- aqueous [NbO(C2O4)(OH)2(H2O)]⁻, distorted octahedral, singlet, ligand bound by 2 carboxyl O; ligand, in any protonation state: oxalate: ωB97M-V/SMD//B3LYP-D4 with no outer waters Nb partial atomic charge (IAO) 1.81 e, intrinsic atomic orbital charge on the oxalate ligand -1.39 e, OH2 ligand group charge from intrinsic atomic orbital analysis 0.11 e, mean IAO partial charge on the OH ligands -0.43 e, O(oxo) IAO charge -0.68 e, intrinsic atomic orbital (IAO) charge of the most positive hydrogen 0.430 e
- SiH3 adsorbate on the clean (111) surface of rhodium, coverage 1.01 per nm², reacted: split into SiH (on Rh) and 2 × H (on Rh), 2 Si-H bonds opened: vdW-DF2 shortest Si(adsorbate)-Rh(surface) bond length 2.33 Å